HSE06 with spin-orbit coupling predicts that trigonal BiSbB3N3 in P3 has an excess of the least direct gap over the band gap with spin-orbit coupling in HSE06 of 0.00 eV, a valley splitting of the valence edge in HSE06 of 0.000 meV and a share of Rashba's pattern in the conduction edge's spins in HSE06 of 100 %.
HSE06 with spin-orbit coupling gives Pb2SnC6N3H24I7Br2 in P1 an excess of the least direct gap over the band gap with spin-orbit coupling in HSE06 of 0.01 eV.
HSE06 with spin-orbit coupling gives orthorhombic Cs4Ba3BiC4O12SeF3 in Pmm2 an excess of the least direct gap over the band gap with spin-orbit coupling in HSE06 of 0.00 eV.